Simulation summary

## bare Ru(0001), surface Ru atom (bonded to 9 Ru, and to N and C of the adsorbate; 0.1 Å below the adsorbate-free surface's top heavy atom; one of 2 alike) beside intact adsorbed 1,3-dimethylimidazol-2-ylidene, coverage 0.99 per nm²
r²SCAN+rVV10 results
minimum Ru–Ru bond length: 2.54 Å
Ru-Ru bond length (max): 2.84 Å
r(Ru_surf–N_ads): 2.07 Å
r(Ru_surf–C_ads): 2.35 Å

## TiAlN2 (space group I4_1/amd), O bound to the N vacancy, O with 3 Al and 3 Ti neighbors
r²SCAN results
remark: rough, from a coarse k-mesh
relaxation volume: 0.5 Å³

## CH3-terminated a-SiO2 (a proxy for SiOCH, with Si-CH3 and OH coverages of 2.8 and 1.4 nm⁻², respectively) holding the species formed in O-H* + MoO2Br2 → O-MoO2Br* + HBr, H2 adsorbed, 1.45 nm² surface unit cell, gas-phase pressure of 10 Pa
transition-state theory on HSE06-D3(BJ)//r²SCAN+rVV10 results
remark: not checked against measurements; one patch of a glass that a learned potential made; the slab may have a lower form
log10 of the equilibrium fractional coverage by the intact molecule at 250 °C, ignoring reactions: -7.2

## gas-phase formation of Ga(SiHCl2)F2 and HF from GaF3 and SiH2Cl2 by silylation
transition-state theory with Eckart tunneling on PBE0-D3(BJ)//ωB97X-D3(BJ) results
remark: not checked against measurements
log10 of the high-pressure-limit rate constant (cm³ molecule⁻¹ s⁻¹) at 100 °C: -29.8
log10 of the high-pressure-limit rate constant (cm³ molecule⁻¹ s⁻¹) at 200 °C: -26.5
log10 of the high-pressure-limit rate constant (cm³ molecule⁻¹ s⁻¹) at 300 °C: -24.3
log10 of the high-pressure-limit rate constant (cm³ molecule⁻¹ s⁻¹) at 400 °C: -22.7

## GaN, Ir substituting for Ga (Ir_Ga), spin state with total moment 2 μB for defect charge 0 and 3 μB for defect charge -1
HISS results
remark: this method missed its lab check
E(−/0) - E_VBM: 2.82 eV
E_CBM - E(−/0): 1.24 eV

## gaseous CoCl2(NCMe), name: (acetonitrile)dichlorocobalt
binary-encounter-Bethe (BEB) theory on Hartree-Fock orbitals with an ωB97M-V threshold results
remark: not checked against measurements; Hartree-Fock's electronic state may differ from DFT's
electron collisional ionisation rate coefficient in a Maxwellian plasma with kT_e = 2 eV: 3.4e-16 m³/s
electron collisional ionisation rate coefficient in a Maxwellian plasma with kT_e = 3 eV: 2.9e-15 m³/s
electron collisional ionisation rate coefficient in a Maxwellian plasma with kT_e = 5 eV: 1.9e-14 m³/s
electron collisional ionisation rate coefficient in a Maxwellian plasma with kT_e = 10 eV: 1e-13 m³/s

## one H2O molecule on free-standing pristine monolayer 1H-MoS2, physisorbed configuration
r²SCAN+rVV10 results
perpendicular distance d of the centre of mass from the sheet's central plane: 4.56 Å
angle between the line from the molecule's O to the mean of its H and the normal that points away from the sheet: 148 degrees
net molecular charge (Bader): -0.01 e
shortest H(molecule)–S(sheet) distance: 2.67 Å
longest O-H bond length in the molecule: 0.966 Å
maximal single-atom displacement in the host sheet: 0.00 Å

## indium gallium oxide (amorphous, 1 In per 2 Ga), O atom (bonded to 3 In and 1 Ga; 3.40 Å from the defect) at interstitial H (charge +1; as a hydroxyl; nearest metals Ga at 2.3 Å, In at 2.5 Å, Ga at 2.7 Å, Ga at 2.8 Å and In at 3.1 Å)
r²SCAN results
remark: not checked against measurements; a learned potential made the glass; without the cell's charged background, about 0.2 eV higher per unit of positive charge; with the core hole its sign may differ
ΔE_B(O 1s, initial state) with respect to the pristine-film O average: -0.08 eV
O 1s BE shift (initial state only, same atom, defective minus pristine): 0.22 eV

## a-In–Ga–Zn–O with cation ratio In:Ga:Zn = 4:2:3, O atom (bonded to 1 In, 1 Ga and 1 Zn; 2.89 Å from the defect) at interstitial H (charge +1; as a hydroxyl; nearest metals Zn at 2.3 Å, Zn at 2.4 Å, Zn at 2.8 Å, In at 2.9 Å and Zn at 2.9 Å)
r²SCAN results
remark: such values missed their lab check; a learned potential made the glass; the sign means little, as η is near 1
electric quadrupole coupling constant C_Q of the O-17 nucleus: -3.21 MHz
η_Q: 0.98

## hydroxylated α-Al2O3(0001), with 15.3 bridging OH per nm², reaction O-H* + SiH2(NEt2)2 → O-SiH2(NEt2)* + HNEt2 (first ligand exchange), 1.37 nm² cell
ωB97M-V//r²SCAN+rVV10 results
remark: not checked against measurements
E_ads of the unreacted molecule (negative = bound): -0.86 eV
reaction energy ΔE, separated reactants → separated products: -0.84 eV
energy of the separated products relative to the separated reactants, at the best site found: -1.15 eV
energy of reaction from isolated reactants to adsorbed products, before any product desorbs: -1.49 eV
E_des of the gaseous product: 0.65 eV

## a-In–Ga–Zn–O with cation ratio In:Ga:Zn = 10:1:1, O atom (bonded to 3 In and 1 Zn; 3.17 Å from the defect) at an O vacancy holding two H (charge +2; as one H on metal and a hydroxyl; the missing O was bonded to 2 In, 1 Ga and 1 Zn; nearest metals In at 2.1 Å, Zn at 2.2 Å, In at 2.2 Å, Ga at 2.4 Å and Ga at 3.7 Å)
HSE06 on r²SCAN geometries results
remark: such values missed their lab check; a learned potential made the glass; the sign means little, as η is near 1
electric quadrupole coupling constant C_Q of the O-17 nucleus: 1.60 MHz

## amorphous LaAlO3, reaction La-O + H2O → La-OH + H-O of one molecule with one La-O bond, at one 2.48 Å bond picked as typical, with the attacked La bonded to 8 O, and the leaving O to 4 La at angles of 94°, 98° and 147° to the bond
r²SCAN+rVV10 results
remark: this method missed its lab check on reaction energies; a learned potential made the glass; other bonds change too; the search is unsure in glasses with a metal; the attacked bond doesn't fully break
E(product) − E(empty glass) − E(free molecule): -0.46 eV

## gas-phase reaction Hf(CH3)2Cp2 + Si(OH)(NH2)3 → Hf(OSi(NH2)3)(CH3)Cp2 + CH4, second reactant: a molecular model of a silanol on nitride; surface modeled: silicon nitride
ωB97M-V//ωB97X-D3(BJ) results
Eckart-barrier tunneling enhancement factor at the highest saddle point at 100 °C: 1.3
Eckart-barrier tunneling enhancement factor at the highest saddle point at 200 °C: 1.2
Eckart-barrier tunneling enhancement factor at the highest saddle point at 300 °C: 1.1
Eckart-barrier tunneling enhancement factor at the highest saddle point at 400 °C: 1.1

## InGaZnO4 (space group P2/m), Mg-Si pair (Mg_Zn–Si_Ga), host with row-type Ga–Zn order, defect in charge state q = +1
r²SCAN results
remark: such values missed their lab check
initial-state shift in O 1s core-electron binding energy (ΔCEBE) from its perfect-crystal value, for a single atom 0.8 Å from the defect center: 0.29 eV
initial-state shift in O 1s core-electron binding energy (ΔCEBE) from its perfect-crystal value, for a single atom 2.3 Å from the defect center: 0.69 eV
initial-state shift in O 1s core-electron binding energy (ΔCEBE) from its perfect-crystal value, for a single atom 2.4 Å from the defect center: 0.67 eV
initial-state shift in O 1s core-electron binding energy (ΔCEBE) from its perfect-crystal value, for a single atom 2.5 Å from the defect center: 0.04 eV
initial-state shift in O 1s core-electron binding energy (ΔCEBE) from its perfect-crystal value, for a single atom 2.6 Å from the defect center: 0.04 eV
initial-state shift in O 1s core-electron binding energy (ΔCEBE) from its perfect-crystal value, for a single atom 2.8 Å from the defect center: 0.52 eV

## β-Si3N4 (space group P6_3/m), Ir at an interstitial site (Ir_i), spin state with total moment 1 μB for defect charge 0 and 0 μB for defect charge -1
HISS + one-dimensional multiphonon theory with HSE06 coupling results
remark: the carrier changes its orbital on the way; from an extrapolated curve; other routes probably dominate; such values missed their lab check badly, and real capture can be far faster
σ_p (direct multiphonon, 300 K, q = -1): 1.9e-24 cm²

## oxygen vacancy in amorphous In–Ga–O (In:Ga = 1:1), sample-averaged, E_F = CBM, ½O2 reference
HISS results
remark: a learned potential made the glass; not checked against measurements
sum of the lowest formation energy and the long-range migration barrier, charge +2: 4.47 eV

## the gas-phase reaction Ta(NEt)(OiPr)3 → Ta(NEt)(OiPr)2 + OiPr
ωB97M-V//PBE0-D3(BJ) results
remark: not checked against measurements
bond dissociation energy at 298 K (as an enthalpy): 483.1 kJ mol⁻¹
Gibbs energy change on reaction at 298 K and 1 bar: 418 kJ mol⁻¹
Gibbs energy change on reaction at 500 K and 1 bar: 372 kJ mol⁻¹
Gibbs energy change on reaction at 700 K and 1 bar: 327 kJ mol⁻¹

## gaseous Mo(NtBu)2(NMe2)2⁺, doublet, cation of: bis(tert-butylimido)bis(dimethylamido)molybdenum
ωB97X-D3(BJ) results
highest Hirshfeld spin population on one tert-butylimido ligand: 0.11
minimum Hirshfeld spin population on a single dimethylamido ligand: 0.13
maximum spin population on an individual dimethylamide ligand from Hirshfeld analysis: 0.87

## B segregant at the Ta-terminated Rh(111)/WC-type TaN(0001) coincidence interface, one solute atom per 1.00 nm², with TaN strained 1.5% and 1.5% to fit a 16:13 surface-cell match at 13.9° rotation
RPBE results
remark: the same calculation in r2SCAN missed its lab check; an idealized interface, with no sites tried inside the TaN; the conductor would break within itself first
Rice-Wang strengthening energy per solute atom (positive = strengthening, negative = embrittling), solute remaining on the TaN surface: 0.33 eV

## the reaction CH2CHCH2* → CH2CHCH* + H* on Co/Si-terminated CoSi(100) precovered with 13.7 Si per nm², 1.17 nm² cell
r²SCAN+rVV10//rev-vdW-DF2 results
remark: the same calculation in rev-vdW-DF2 missed its lab check on clean surfaces' barriers; the surface itself rearranges; the layer rearranges into a higher form than its reference, and a lower one may exist; the barrier may be far too high, as the path may not begin at the reactant's lowest pose; the slab's lower magnetic state isn't used
activation energy from the adsorbed reactant: 2.20 eV

## a free-standing (100) film of 6 cation layers cut from monoclinic (P21/c) HfO2, at +1.5% biaxial strain, bare
r²SCAN+rVV10 results
remark: not checked against measurements
effective coordination number in cation layer 1 from the surface, averaged over both faces: 5.1
effective coordination number in cation layer 2 from the surface, averaged over both faces: 6.6
effective coordination number in cation layer 3 from the surface, averaged over both faces: 6.7

## Al_ad on Al/Zr-terminated ZrAl(001) (CrB type), ideal, unreconstructed surface
RPBE + transition-state theory with r²SCAN vibrations results
remark: the same calculation in r2SCAN missed its lab check on pure metals' adatoms; no saddle was resolved above the path's highest minimum; the saddle point is unconfirmed; uses lower magnetic states in which it wasn't relaxed; this ideal face wouldn't be stable in equilibrium
log10 of the single-defect diffusivity transverse to [100] in cm² s⁻¹ at 300 °C: -15.6

## the gas-phase reaction ZnH(iPr) → ZnH2 + propene
ωB97M(2)//PBE0-D3(BJ) results
remark: not checked against measurements
enthalpy of activation at 298 K (one step): 185.8 kJ mol⁻¹

## the reaction HiPr-amd* → iPr-amd* + H* on Al-terminated θ-CuAl2(001), HiPr-amd: N,N'-diisopropylacetamidine, iPr-amd: N,N'-diisopropylacetamidinate
rev-vdW-DF2 results
transition-state N–H bond length for the bond being broken: 1.55 Å
absolute value of the transition-state imaginary frequency, frozen slab: 1086 cm^-1
net QTAIM charge on the adsorbate in the transition state: -2.36 e
zero-point energy correction to the forward activation energy: -0.25 eV